DFT results

- orthorhombic Sr3Ag2In3 [Cmcm]: r²SCAN modulus of elasticity in shear 17 GPa, E 44 GPa
- hexagonal CaSn3O4 [P-62c]: r²SCAN ρ_calc 5.55 g cm⁻³, ΔE vs. competing phases 154 meV atom⁻¹, atomisation energy per atom 4.66 eV/atom
- tetragonal Mn2AlSi [I4/mmm]: r²SCAN total magnetic moment per atom 0.0 μB/atom
- cubic Ga3Se4 [P-43m], (100) surface plane: RPBE (remark: relaxed again to a volume 11% larger than its try's) adsorption energy of atomic hydrogen at the GGA-RPBE level 0.70 eV, adsorption energy of OH calculated with the RPBE functional 0.47 eV, RPBE adsorption energy of H relative to that of OH 0.22 eV